Computed values

Task: estimate the VASP (RPBE) result for Pt/Pd/Ru(0001) at −1.5% strain.
Answer: d-band center relative to the Fermi level -2.18 eV, minimum exchange energy with the second layer -0.02 eV, OH adsorption energy relative to the scaling line 0.34 eV, oxygen reduction reaction (ORR) overpotential 0.439 V and HER overpotential 0.01 V